{"compound": "TiMoSSe3", "space_group": "No. 156", "method": "DFT-LDA", "lowest optical phonon at the zone centre (negative if imaginary) [cm⁻¹]": 26.07}
{"compound": "SrMgCu2Hg2", "space_group": "No. 164", "method": "DFT-LDA", "lowest optical phonon at the zone centre (negative if imaginary) [cm⁻¹]": 54.10}
{"compound": "Pt2Pd3", "space_group": "No. 139", "system": "+0.5% biaxial strain in the (110) plane", "method": "SevenNet-l3i5 (machine-learned potential)", "lowest optical phonon at the zone centre (negative if imaginary) [cm⁻¹]": 60.45}
{"compound": "ordered Hf0.5Zr0.5TaGe", "space_group": "No. 107", "method": "GGA-PBEsol", "lowest optical phonon at the zone centre (negative if imaginary) [cm⁻¹]": 99.54}